Computed values

Q: What does ωB97X-D3(BJ) give for gaseous SnH3(tBu) (name: (tert-butyl)trihydridotin)?
A: The tin–hydrogen distance (centre to ligand) is 1.709 Å, the tin–carbon distance (centre to ligand) is 2.149 Å, the C-Sn-H bond angle is 110 deg and the H-Sn-H bond angle is 109 deg.

Q: What does PBE0-D3(BJ) give for gaseous SnH3Et?
A: The coordination bond length Sn-H, central atom to ligand is 1.713 Å, the coordination bond length Sn-C, central atom to ligand is 2.151 Å, the intrinsic atomic orbital charge on the central Sn is 0.68 e and the Q_Bader of the central Sn is 1.42 e.